First-principles data

Mg5Ni2O8 (No. 139) | r2SCAN+U | volume: 9.6 Å^3/atom